According to r2SCAN+rVV10, the reaction Sn-O + H2O → Sn-OH + H-O of one molecule with one Sn-O bond in amorphous ZnSnO3 (at one 2.03 Å bond picked as typical, with the attacked Sn bonded to 6 O, and the leaving O to 1 Zn and 2 Sn at angles of 106° and 128° to the bond, before the molecule comes) (remark: a learned potential made the glass) has a Bader charge of the attacked Sn of 2.54 e and a Bader charge of the leaving O of -1.28 e.

According to r2SCAN+rVV10, the reaction Sn-O + NH3 → Sn-NH2 + H-O of one molecule with one Sn-O bond in SnO2 glass (reacting Sn–O bond of 2.05 Å, one selected for a low-lying TS, attacked Sn 5-fold coordinated by O, leaving O with 3 Sn neighbours at 106° and 126° to the bond, molecule not yet present) (remark: a learned potential made the glass) has a Bader charge of the attacked Sn of 2.50 e and a Bader charge of the leaving O of -1.26 e.